1. smithsonite (zinc(II) carbonate), +1% biaxial strain in the (0001) plane: HSE06@PBE calculated E_g 5.84 eV
2. In₆Se₅S, two-dimensional (2D) nanosheet, +1% biaxial strain in its plane: PBE calculated E_g 1.27 eV
3. ordered InSe₀.₅S₀.₅ (space group R3m, No. 160), +1.12% shear strain between [1-100] and [0001]: WC calculated E_g 0.36 eV
4. Ta₃MoTe₈ (space group P6̄m2, No. 187): rev-vdW-DF2 calculated E_g 0.00 eV
5. Ba₃NSb (space group Pm3̄m, No. 221), on the lattice of Sr3NSb: PBEsol calculated E_g 0.00 eV
6. ordered FeS₀.₅Se₀.₅, two-dimensional (2D) nanosheet, +3% uniaxial strain along a shortest lattice vector: PBE calculated E_g 0.00 eV
7. ordered Mg₀.₂₅Zn₀.₇₅S₀.₇₅Te₀.₂₅ (space group P3m1, No. 156), -1.5% uniaxial strain along [11-20]: PBEsol calculated E_g 0.21 eV
8. HfPdSi4 (space group Amm2), at 4 GPa: PBE calculated E_g 0.00 eV
9. KNaSeO4 (space group P-3m1): HSE06@PBE calculated E_g 5.64 eV
10. YScAlN3 (space group Imm2), -3% biaxial strain in the (010) plane: GW (G0W0 from PBE) calculated E_g 1.27 eV
11. Ga8P7As (space group F-43m), +0.75% biaxial strain in the (111) plane: PBE calculated E_g 1.20 eV
12. CaMgH4 (space group P4/mmm): PBE calculated E_g 0.00 eV
13. MgZnO2 (space group P3m1), -0.8% uniaxial strain along [0001]: HSE06@PBE calculated E_g 3.33 eV; vs measured: Mg0.5Zn0.5O (alloy): band gap 4.5 eV (film, metastable solid solution)
14. CrTe (space group Fm-3m): PBEsol calculated E_g 0.00 eV; vs measured: CrTe (B8_1 (NiAs type), P63/mmc): band gap 0 eV (metallic, no gap)
15. PbGe₃Se₄ (space group Cm, No. 8), +2% biaxial strain in the (010) plane: HSE06 calculated E_g 0.35 eV
16. ordered Sn₀.₁₂₅Si₀.₈₇₅ (space group Pm, No. 6), -1.5% biaxial strain in the (001) plane: HSE06@PBE calculated E_g 0.72 eV